Computed values

Within RPBE, ordered O-for-Ge substitution (1 per 16 Ge sites) in Ge (space group Fd-3m, #227) ((111)[11-2] shear deformation of neutral Imm2-Ge15O, remaining stresses relaxed to zero) (remark: not checked against measurements; the cell distorts with no load, and only one orientation of that was followed; earlier instabilities weren't tested) is found to have an ideal shear strength (first maximum of the true stress) of 3.55 GPa, a critical engineering shear strain at the stress peak of 24.5 % and a Δτ_ideal/τ_ideal(pure host) of -28.1 %. Within r²SCAN+rVV10 on r²SCAN geometries, a single interstitial Co atom in a-Ge2As3Se5 (q = +2, EF = Eg/2 above the VBM, average of the lowest-energy sites of all cells) (remark: not checked against measurements; a learned potential made the glass; the guest binds to a flaw of the glass in some cells) is found to have a heat of solution relative to bulk Co of 0.82 eV and an incorporation energy relative to an isolated Co atom of -4.07 eV. Within HSE06 ΔSCF on r²SCAN geometries, an O atom (of a hydroxyl; neighbours Ga at 1.87 Å (which has 4 O), In at 2.16 Å (5 O); H at 1.006 Å; 1.01 Å from the defect) at interstitial H (charge +1; as a hydroxyl; nearest metals Ga at 2.5 Å, Zn at 2.6 Å, Ga at 2.7 Å, In at 2.7 Å and In at 2.8 Å) in a-In–Ga–Zn–O with cation ratio In:Ga:Zn = 1:1:2 (remark: a learned potential made the glass; includes a lasting rearrangement of the glass; without the cell's charged background, about 0.2 eV higher per unit of positive charge) is found to have an EB(O 1s) − ⟨EB(O 1s, defect-free film)⟩ of 1.26 eV. As on Zr's site in monoclinic ZrO2 (space group P21/c) (net spin 1 μB at charge -2 and 0 μB at charge -3) was studied in DD-r²SCAN (remark: one charge is never the lowest (negative U); the same atoms are lower as another defect; a lower electronic state was found; the host also self-traps holes; such values missed their lab check), where its vertical emission energy for radiative capture of a hole by the defect in charge state -3 equals 4.13 eV. Within r2SCAN, the Co-on-Ru substitutional defect at a CsCl-type RuAl Σ5 (210)[001] symmetric tilt CSL boundary (solute coverage 2.51 atoms/nm²) is found to have a smallest distance between an cobalt atom and any aluminum atom of 2.40 Å, a smallest distance between an cobalt atom and any ruthenium atom of 2.48 Å, a shortest Co-Co contact of 2.98 Å, a normal expansion relative to the clean grain boundary of -0.06 Å and a magnetic moment of the Co solute of 2.13 Bohr magnetons. The complex formed by a missing Ga atom and a N-on-As substitution in zinc-blende GaAs (space group F-43m, #216) (charge -3, C3v symmetry, local vibrational mode: the highest of 2, 2-fold degenerate) was studied in r2SCAN, where its isotopic shift in harmonic frequency on replacing the defect's ¹⁴N with ¹⁵N equals -19.2 cm^-1. a silicon vacancy close to the Si(111)/Si3N4 interface (1.7 Å deep on the Si side of interface 1, 4 Si bonds at the site) was studied in HSE06 (remark: one site in one model; one charge is only metastable; the defect moves or rebonds away from this site; this method missed its lab check), where its Et − Ev (+1/0), a-Si3N4 equals 0.87 eV, its depth of the (+1/0) defect level below the conduction band edge of amorphous Si3N4 equals 3.57 eV, its E(0/-1) − EV, with EV of Si equals 2.27 eV, its energy from the 0/-1 defect level up to the conduction band minimum of silicon equals -1.15 eV, its Et − Ev (0/-1), a-Si3N4 equals 3.75 eV and its depth of the (0/-1) defect level below the conduction band edge of amorphous Si3N4 equals 0.69 eV. Within r2SCAN, diffusion of the pair of substitutional Co and a vacancy on Si sites along the (114)[1-10] symmetric tilt grain boundary in C11b MoSi2 (remark: not checked against measurements) is found to have an Em along [1-10] of 1.96 eV and a lowest-direction migration energy relative to bulk of 1.28 eV. An In atom (bonded to 3 Cl, and to 3 Ir of the surface) of intact adsorbed InCl3 on Ir(111), with a quarter layer of O in fcc hollows (2×2) (coverage 0.98 per nm²) was studied in r²SCAN ΔSCF on r²SCAN+rVV10 geometries (remark: not checked against measurements; partly dissociated, with a bond stretched by over 18%), where its shift in In 3d5/2 core ionisation energy (binding energy plus adsorbate-free surface work function) relative to indium attached to 3 Cl in InCl3 gas equals -3.43 eV, its indium 3d5/2 chemical shift (initial-state part, relative to indium bonded to 3 Cl in InCl3 vapour, after adding the work function of the surface without adsorbates) equals -0.52 eV and its final-state (FS) term of the In 3d5/2 CLS (ref. In bound to 3 Cl in InCl3 gas, adsorbate-free surface WF added) equals -2.91 eV. fluorine interstitial close to the amorphous Al2O3/amorphous InGaZn4O7 interface (a-Al2O3 side, 0.1 Å from interface 1, nearest neighbors 1 Al and 1 Zn (q = +1), 2 Al (q = -1)) was studied in TASK (remark: one site in one model; one charge is only metastable; the glass itself may hold the carrier; includes a wider rearrangement of the stack; the defect moves or rebonds away from this site; not converged with the cell's size; the same calculation in HSE06 missed its lab check), where its Et − Ev (0/-1), a-InGaZn4O7 equals -0.36 eV. Within PBEsol on r²SCAN geometries, a Pt-on-Zr substitution in ZrC (space group Fm-3m, #225) (remark: not checked against measurements) is found to have a dissolution energy of Pt with elemental bulk Pt and Zr as reference states of 5.01 eV. HBr on freestanding 1L-MoSe2 (molecular adsorbate, areal density 0.66 nm⁻²) was studied in r²SCAN+rVV10, where its net atoms-in-molecules (Bader) charge on the adsorbate equals -0.03 e and its VL shift upon adsorption equals 0.21 eV. Intact adsorbed 1,2,4-triazole on hydroxylated anatase TiO2(001), with 4.7 terminal OH per nm² (coverage 0.78 per nm²) was studied in r²SCAN on r²SCAN+rVV10 geometries (remark: the real surface's full reconstruction is left out), where its E_vac(with adsorbate) − E_vac(without adsorbate) equals -0.38 eV. Within DD-RSH-CAM, interstitial P in alpha-Al2O3 (space group R-3c) (remark: a lower state may be missing; the guest may have taken a host atom's site; this method missed its lab check) is found to have a lower end of the stable charge-state range of -3 e. A freestanding [110]-oriented nanowire, 0.63 nm in diameter, of Ru2Al3 (space group I4/mmm, #139) (10 atoms/cell, cell formula Al6Ru4) was studied in PBEsol on rescaled r²SCAN geometries, where its density of states at the Fermi level equals 1.03 states/(eV atom). Within rev-vdW-DF2, Mg_4 on fully CH3-terminated Si(111) (one CH3 on each top Si atom) (most stable configuration found, no reaction with the surface) (remark: the same calculation in r2SCAN+rVV10 missed its lab check) is found to have an Eb = [n E_adatom/slab − E_cluster/slab − (n − 1) E_slab]/n of 0.23 eV, a single-atom removal energy, referenced to an isolated adatom on the surface of 0.56 eV, an energy per metal atom referenced to the bulk phase of the metal of 1.02 eV, a cohesive energy per atom of the adsorbed cluster, including its bonding to the surface, vs. free atoms (positive = bound) of 0.35 eV and a splitting energy into 2-atom + 2-atom adsorbed clusters of 0.77 eV. The complex formed by a Li-on-Ga substitution and a Fe-on-Ga substitution in monoclinic Ga2O3 (charge -1, spin 2, on the Ga site with 4 O at a mean 1.84 Å and the Ga site with 6 O at a mean 2.00 Å, about C1 symmetry) was studied in HSE06, where its total iron spin population equals 3.56 electrons, its total gallium spin population equals 0.03 electrons, its total lithium spin population equals 0.00 electrons and its total oxygen spin population equals 0.41 electrons. the reaction CH3CH2C* → CH3CHC* + H* on Rh(100) was studied in RPBE//rev-vdW-DF2 (remark: not checked against measurements), where its reaction energy relative to isolated adsorbed species, without coadsorbate interactions equals 0.20 eV. solid Fe3(CO)9S2 (molecular crystal, space group P-1, 2 formula units per primitive cell) was studied in rev-vdW-DF2 (remark: this method missed its lab check on differences between like compounds; probably too high, as the crystal has no thermal expansion or disorder; a very soft mode may overstate the entropy and pressure), where its ΔS_subl (T = 298 K, P = 1 bar) equals 261 J/(mol K). Within HSE06 ΔSCF on r²SCAN+rVV10 geometries, a Ta atom (in C8H24N4Ta; bonded to 4 N, and to N of the surface) of reacted Ta(NMe2)5 (split into C8H24N4Ta (on Al and N) and C2H6N (on Al)) on AlN(10-10) (clean surface) (adsorbate coverage of 0.59 per nm²) (remark: not checked against measurements; other products may be lower; less sure, as electrons probably drifted into a level that the hole pulls down; less sure for a transition metal in a compound) is found to have a Ta 4f7/2 core-level binding-energy shift relative to Ta with 5 N neighbours in gaseous PDMAT of 1.70 eV. Within r²SCAN+rVV10, an O atom (bonded to H and C, and to Si of the surface) of intact adsorbed tBuOH on bare Pnma-NiSi(010) (shortest cell edge along b) (adsorbate coverage of 0.89 per nm²) (remark: the thin slab distorts; the surface is metastable, as it has a lower form) is found to have a bond length d(O-H) of 1.00 Å, a bond length d(O-C) of 1.52 Å, a r(O_ads–Si_surf) of 1.83 Å and a vertical distance above the highest heavy atom of the adsorbate-free surface of 1.6 Å. Within r²SCAN+rVV10, SiH3(NMe2) adsorbed on bare Ni(100) (coverage 1.04 per nm², reacted: split into SiC2H6N (on Ni) and 3 × H (on Ni), 3 Si-H bonds opened) is found to have a QTAIM net charge on the adsorbate's original atoms of -0.17 e, a ΔΦ_ads of -0.83 eV and a size of the Hirshfeld-partitioned spin moment on the adsorbed species of 0.13 Bohr magnetons. Within rev-vdW-DF2, the band of the rock of NH2 bonded to Si (one mode per cell) at the reacting site after the step N-H* + SiMe3(NMe2) → N-SiMe3* + HNMe2 on β-Si3N4(10-10) with surface densities of 4.5 nm⁻² for NH2 and 4.5 nm⁻² for NH (1.3 nm² surface cell) (remark: not checked against measurements; the product may have lower forms) is found to have an IIR per cell (E ⊥ surface) of 9.8 km/mol. Within r2SCAN, a P self-interstitial in zinc-blende GaP (charge -1, C2 symmetry, local vibrational mode: the 4th highest of 4 found about its light atoms, in a phonon gap) (remark: its lab check passed, but had no case like this) is found to have a vibrational frequency in the harmonic approximation of 284 cm^-1.